Calculated properties

Task: estimate the DD-PBE0 on HSE06 geometries result for a Mn(i) center in Si (charge 0, spin 3/2, about C3v symmetry, nucleus: Si with 4 Si at 2.32 to 2.35 Å, 4.8 Å from the atom with the most spin).
Answer: net spin on the atom (in its Voronoi cell) 0.014 electrons